First-principles data

r2SCAN meta-GGA gives the (210) surface of CsCl-type LaZn [Pm-3m] (remark: perhaps lowered by a distortion) a surface energy of 1.02 J/m2.